DFT results

Formula; Symmetry; Case; Theory; Remark; Result
Mg2FeGa3; P63/mmc, no. 194; neutral Mg-on-Fe antisite, 36-atom cell; PBEsol; -; "density of states within about 0.4 eV of the Fermi energy 0.505 states/eV per atom; near-E_F spin polarization -24.26 %; total spin moment per cell 5.182 μ_B; largest single-site spin moment (m_max) 1.263 μ_B"
Co2V2O7; C2/m, no. 12; (010) slab, 8.5 Å film; HSE06; -; largest single-site spin moment (m_max) 2.678 μ_B
Al6P3As2Sb; Cm, no. 8; -; HSE06; -; "calculated largest E_g near the Fermi energy 1.454 eV; calculated occupied-unoccupied gap 1.454 eV"
TiZnIn2; P4/mmm; -; PET-OMat-S (machine-learned potential); -; "arithmetic mean of the Voigt and Reuss shear moduli 40.21 GPa; Hill-averaged Young's modulus 103.2 GPa; C11 130.5 GPa; C12 52.20 GPa; C13 54.17 GPa; C33 131.5 GPa"
MgTi5N6; C2/m, no. 12; W incorporated on the Ti sublattice (site 3 of 3), 1 in 15; r2SCAN+SOC; doubtful: it includes the strain energy of another functional's geometry; substitution energy E_sub 3.50 eV
SnGe3Si12; P1; neutral Ge vacancy (site 1 of 3), 48-atom cell; PBEsol; doubtful; "total spin moment per cell 0.136 μ_B; largest single-site spin moment (m_max) 0.018 μ_B"
VPd2Ag; P4/mmm; (110) surface, 7.8 Å film; r2SCAN; -; "mean distance to the closest neighbouring atom 2.572 angstrom; distance between the top and bottom atomic planes of the slab 6.275 angstrom; min. internuclear distance 2.438 angstrom"
Li2MnBr5; Cm, no. 8; Cd incorporated on the Mn sublattice, 1 in 4; HSE06; -; "calculated largest E_g near the Fermi energy 1.267 eV; calculated occupied-unoccupied gap 0.751 eV; total spin moment per cell 3 μ_B; largest single-site spin moment (m_max) 4.028 μ_B"